C2H6Mg (P2_1/c) by MS1 → calculated VBM–CBM gap 3.1 eV
HfTaSeTe3 (Pm), (001) biaxial strain, ε = -2% by N12 → calculated VBM–CBM gap 0.0 eV
TiRh2Al5 (Cm), +0.8% uniaxial deformation along [001] by HSE03+SOC → calculated VBM–CBM gap 0.0 eV
NpRh2Ge2 (I4/mmm) by TASK → calculated VBM–CBM gap 0.0 eV